Calculated properties

Q: What does HISS + one-dimensional multiphonon theory with HSE06 coupling give for C on Ge's site next to a vacancy of Ge in diamond-cubic Ge [Fd-3m] (net spin 1 μB at charge -1 and 2 μB at charge -2) (remark: the spin is unsure; from an extrapolated curve; other routes probably dominate; such values missed their lab check badly, and real capture can be far faster)?
A: The electron-capture cross section of the -1 charge state at 300 K, direct multiphonon process is 3.1e-19 cm².

Task: estimate the r²SCAN-D4//ωB97X-D3(BJ) result for the gas-phase DEA channel MoCl<sub>5</sub>(SH) + e⁻ → MoCl<sub>5</sub> + SH⁻ (remark: not checked against measurements).
Answer: E<sub>th</sub> (thermochemical, 0 K) -1.25 eV

Q: What does r²SCAN+rVV10//rev-vdW-DF2 give for the surface reaction TaNCl<sub>2</sub>(ads) → TaCl<sub>2</sub>(ads) + N(ads) on ε-TaN(10-11) with N termination (remark: the same calculation in rev-vdW-DF2 missed its lab check; the saddle has no imaginary mode on a rigid slab)?
A: The activation energy from the adsorbed reactant is 1.77 eV.

Q: What does CCSD(T)//ωB97X-D3(BJ) give for cleavage of the Si<sub>2</sub>H<sub>5</sub>–H bond in gas-phase Si<sub>2</sub>H<sub>6</sub> (remark: not checked against measurements)?
A: The BDE(0 K) is 3.77 eV.

Task: estimate the HSE06-D3(BJ)//r²SCAN+rVV10 result for the reaction NH2* + H* → NH* + H2(g) (elimination from an adsorbed fragment; the group's H leaves with the other site's H) at two neighbouring top atoms (Al-NH2 and Al-H) on H-passivated AlN(0001), except at the reaction site (three-quarters of the surface atoms H-terminated, A = 1.00 nm² per cell) (remark: not checked against measurements; the surface rearranged as it relaxed).
Answer: reaction energy to the separated products 1.05 eV, reaction energy to the adsorbed products, before desorption 0.66 eV and energy needed to release the adsorbed product into the gas phase 0.40 eV

Task: estimate the rev-vdW-DF2 result for Co(acac)2 adsorbed on Al/Co-terminated CoAl(110) precovered with 4.4 C2H5 per nm² (1.6 nm² cell, acac: acetylacetonate) (remark: this method missed its lab check on clean surfaces; it binds differently on the clean surface).
Answer: shift in adsorption energy vs. the clean surface (positive if weaker) 1.82 eV

Task: estimate the HSE06 on r²SCAN geometries result for an O atom (bonded to 3 In and 1 Zn at 1.98 to 2.38 Å) in non-crystalline In–Ga–Zn oxide with [In]:[Ga]:[Zn] = 5:1:6 (undefected host, quenched structure no. 2) (remark: such values missed their lab check; a learned potential made the glass).
Answer: ¹⁷O quadrupolar coupling constant C_Q -1.81 MHz

Q: What does rev-vdW-DF2 give for the Pt_Ir defect 4.4 Å below the Ir(111) surface?
A: The z(Pt) − z(top atoms of clean surface) is -4.40 Å, the Pt offset from the lattice site is 0.00 Å, the shortest d(Pt–Ir) is 2.74 Å, the AIM atomic charge q_Pt is -0.16 e and the largest atomic displacement in the host lattice is 0.03 Å.

Q: What does transition-state theory on r²SCAN+rVV10 give for the reaction O-[C4H12NSi]* + AlMe2(OiPr) → O-AlMe(OiPr)* + [C4H12NSi]Me (AlMe2(OiPr) = isopropoxodimethylaluminium) at a full inhibitor layer of bis(dimethylamino)dimethylsilane (bound by SiMe2(NMe2)2 + H* → SiC4H12N* + C2H7N; 2.1 per nm²) on OH-terminated amorphous SiO<sub>2</sub> (4.1 OH nm⁻²) (10 Pa gas pressure, 1.45 nm² cell) (remark: not checked against measurements; one patch of a glass that a learned potential made; the slab has a lower form; with estimated vibrations)?
A: The base-10 logarithm of the Arrhenius A factor for reaction from the adsorbed precursor state in s⁻¹ at 250 °C is 13.1 and the log10 k<sub>fwd</sub> (k<sub>fwd</sub> in s⁻¹, adsorbed reactant) at 250 °C is -6.9.

Task: estimate the HSE06 + Boltzmann transport with a constant relaxation time result for Lu8Te [P-62m] (r2SCAN structure) (remark: the same calculation in r2SCAN missed its lab check on Hall coefficients for a constant mean free path; a component's sign depends on the scattering that is assumed; so anisotropic that a polycrystal's value can lie far from the mean).
Answer: ordinary Hall effect (OHE) coefficient in a weak a-axis magnetic field at 295 K (negative for electrons) -3.67 ×10⁻¹⁰ m³/C, ordinary Hall coefficient R<sub>0</sub> in the low-field limit (T = 295 K, H ∥ c, negative for electrons) -41.7 ×10⁻¹⁰ m³/C and ordinary Hall coefficient R<sub>0</sub> in the weak-field limit at 295 K, averaged over directions (negative for electron-like carriers) -16.3 ×10⁻¹⁰ m³/C

Q: What does r²SCAN give for a Ga atom (bonded to 4 O at 1.83 to 1.88 Å) in non-crystalline In–Ga–Zn oxide with [In]:[Ga]:[Zn] = 1:4:1 (undefected host, quenched structure no. 1) (remark: such values missed their lab check; a learned potential made the glass)?
A: The nuclear quadrupole coupling constant C_Q of ⁷¹Ga is 13.7 MHz and the quadrupole asymmetry parameter η is 0.51.

Q: What does PBEsol on HSE06 geometries give for v<sub>La</sub> in hexagonal lanthanum oxide [#164] (charge -2, spin 1/2, about Cs symmetry, nucleus: La with 8 O at 2.34 to 2.88 Å, 2.75 Å from the atom with the most spin) (remark: this charge is never the stable one; the state is in doubt; the isotropic part lacks core polarization)?
A: The A<sub>iso</sub>(¹³⁹La) is -16.3 MHz and the axial component T of the ¹³⁹La A-tensor (A∥ = a<sub>iso</sub> + 2T) is -1.00 MHz.